When Cs4SeSO6 (P3m1) is calculated with PBEsol, the ΔE_mix vs. P-3m1 Cs2SO3 and P-3m1 Cs2SeO3 is 0.963 meV atom⁻¹.